Simulation summary

We ran ωB97M-V//PBE0-D3(BJ) on the gas-phase reaction MgCpF → MgCp + F (remark: not checked against measurements) and found that its bond dissociation enthalpy (BDE) at 298 K is 594.7 kJ/mol, its Gibbs energy change on reaction at 298 K and 1 bar is 556 kJ/mol, its Gibbs energy change on reaction at 500 K and 1 bar is 529 kJ/mol and its Gibbs energy change on reaction at 700 K and 1 bar is 502 kJ/mol.

We ran PBE0-D3(BJ) on the gas-phase reaction Zn(iPr)Cl → ZnCl + iPr (remark: the same calculation in ωB97M-V missed its lab check) and found that its bond dissociation enthalpy (BDE) at 298 K is 253.3 kJ/mol and its molar reaction entropy Δ_rS_m at 298 K and 1 bar is 173 J/(mol K).

When the gas-phase reaction AlHCl2 → AlCl2 + H is calculated with CCSD(T)//PBE0-D3(BJ) (remark: not checked against measurements), the bond dissociation enthalpy (BDE) at 298 K is 353.7 kJ/mol.

When the gas-phase reaction YCl2(OiPr) → YCl2 + OiPr is calculated with ωB97M-V//PBE0-D3(BJ) (remark: not checked against measurements), the bond dissociation enthalpy (BDE) at 298 K is 499.3 kJ/mol, the Gibbs energy change on reaction at 298 K and 1 bar is 452 kJ/mol, the Gibbs energy change on reaction at 500 K and 1 bar is 417 kJ/mol and the Gibbs energy change on reaction at 700 K and 1 bar is 382 kJ/mol.

When the gas-phase reaction InH2(SH) → InH2 + SH is calculated with CCSD(T)//PBE0-D3(BJ) (remark: not checked against measurements), the bond dissociation enthalpy (BDE) at 298 K is 329.0 kJ/mol.

We ran PBE0-D3(BJ) on the gas-phase reaction PH2(SH) → PH2 + SH (remark: not checked against measurements) and found that its bond dissociation enthalpy (BDE) at 298 K is 278.5 kJ/mol and its molar reaction entropy Δ_rS_m at 298 K and 1 bar is 141 J/(mol K).

When the gas-phase reaction AlH2(NH2) → AlH2 + NH2 is calculated with PBE0-D3(BJ) (remark: not checked against measurements), the bond dissociation enthalpy (BDE) at 298 K is 438.8 kJ/mol and the molar reaction entropy Δ_rS_m at 298 K and 1 bar is 157 J/(mol K).

When the gas-phase reaction La(dmamp)3 → La(dmamp)2 + dmamp (dmamp: 1-dimethylamino-2-methyl-2-propoxo) is calculated with ωB97M-V//PBE0-D3(BJ) (remark: not checked against measurements; the functionals disagree widely), the bond dissociation enthalpy (BDE) at 298 K is 527.1 kJ/mol, the Gibbs energy change on reaction at 298 K and 1 bar is 462 kJ/mol, the Gibbs energy change on reaction at 500 K and 1 bar is 415 kJ/mol and the Gibbs energy change on reaction at 700 K and 1 bar is 368 kJ/mol.

We ran CCSD(T)//PBE0-D3(BJ) on the gas-phase reaction AsI2 → AsI + I and found that its bond dissociation enthalpy (BDE) at 298 K is 185.1 kJ/mol.

When the gas-phase reaction HfCl4 → HfCl3 + Cl is calculated with CCSD(T)//PBE0-D3(BJ) (remark: not checked against measurements), the bond dissociation enthalpy (BDE) at 298 K is 501.2 kJ/mol.

We ran r2SCAN-D4//PBE0-D3(BJ) on the gas-phase reaction BF3(NCMe) → BF3 + MeCN (NCMe: acetonitrile) (remark: this method missed its lab check) and found that its bond dissociation enthalpy (BDE) at 298 K is 34.2 kJ/mol.

When the gas-phase reaction GeF4(NCMe) → GeF4 + MeCN (NCMe: acetonitrile) is calculated with r2SCAN-D4//PBE0-D3(BJ) (remark: not checked against measurements), the bond dissociation enthalpy (BDE) at 298 K is 31.2 kJ/mol.

When the gas-phase reaction ZrCl(NH2)3 → ZrCl(NH2)2 + NH2 is calculated with ωB97M-V//PBE0-D3(BJ) (remark: not checked against measurements), the bond dissociation enthalpy (BDE) at 298 K is 418.0 kJ/mol, the Gibbs energy change on reaction at 298 K and 1 bar is 370 kJ/mol, the Gibbs energy change on reaction at 500 K and 1 bar is 338 kJ/mol and the Gibbs energy change on reaction at 700 K and 1 bar is 307 kJ/mol.

When the gas-phase reaction ZnCl2(thf) → ZnCl2 + THF (thf: tetrahydrofuran) is calculated with ωB97M(2)//PBE0-D3(BJ) (remark: not checked against measurements), the bond dissociation enthalpy (BDE) at 298 K is 77.7 kJ/mol.

We ran CCSD(T)//PBE0-D3(BJ) on the gas-phase reaction W(PF3)4 → W(PF3)3 + PF3 and found that its bond dissociation enthalpy (BDE) at 298 K is 165.3 kJ/mol.

We ran r2SCAN-D4//PBE0-D3(BJ) on the gas-phase reaction SnCl2(OiPr)2 → SnCl2(OiPr) + OiPr (remark: not checked against measurements) and found that its bond dissociation enthalpy (BDE) at 298 K is 283.8 kJ/mol.

When the gas-phase reaction GeH3(NCO) → GeH3 + NCO is calculated with CCSD(T)//PBE0-D3(BJ) (remark: not checked against measurements), the bond dissociation enthalpy (BDE) at 298 K is 406.1 kJ/mol.

We ran ωB97M-V//PBE0-D3(BJ) on the gas-phase reaction Hf(CF3)(OMe)3 → Hf(CF3)(OMe)2 + OMe (remark: not checked against measurements; a species has a lower, rearranged form) and found that its bond dissociation enthalpy (BDE) at 298 K is 517.8 kJ/mol, its Gibbs energy change on reaction at 298 K and 1 bar is 460 kJ/mol, its Gibbs energy change on reaction at 500 K and 1 bar is 418 kJ/mol and its Gibbs energy change on reaction at 700 K and 1 bar is 376 kJ/mol.

We ran r2SCAN-D4//PBE0-D3(BJ) on the gas-phase reaction AlCl2(NEt2) → AlCl2 + NEt2 (remark: not checked against measurements) and found that its bond dissociation enthalpy (BDE) at 298 K is 353.5 kJ/mol.

We ran ωB97M(2)//PBE0-D3(BJ) on the gas-phase reaction W(NtBu)2H2 → W(NtBu)2H + H (remark: not checked against measurements) and found that its bond dissociation enthalpy (BDE) at 298 K is 342.6 kJ/mol.

When the gas-phase reaction SiH2(CO) → SiH2 + CO is calculated with ωB97M-V//PBE0-D3(BJ) (remark: not checked against measurements), the bond dissociation enthalpy (BDE) at 298 K is 97.3 kJ/mol, the Gibbs energy change on reaction at 298 K and 1 bar is 57 kJ/mol, the Gibbs energy change on reaction at 500 K and 1 bar is 30 kJ/mol and the Gibbs energy change on reaction at 700 K and 1 bar is 4 kJ/mol.

We ran r2SCAN-D4//PBE0-D3(BJ) on the gas-phase reaction ZrHCl3 → ZrHCl2 + Cl (remark: not checked against measurements) and found that its bond dissociation enthalpy (BDE) at 298 K is 501.0 kJ/mol.

When the gas-phase reaction W(CO)5(PEt3) → W(CO)5 + PEt3 is calculated with PBE0-D3(BJ) (remark: this method missed its lab check), the bond dissociation enthalpy (BDE) at 298 K is 239.4 kJ/mol and the molar reaction entropy Δ_rS_m at 298 K and 1 bar is 191 J/(mol K).

We ran r2SCAN-D4//PBE0-D3(BJ) on the gas-phase reaction Se(nPr)Cl → SeCl + nPr and found that its bond dissociation enthalpy (BDE) at 298 K is 238.0 kJ/mol.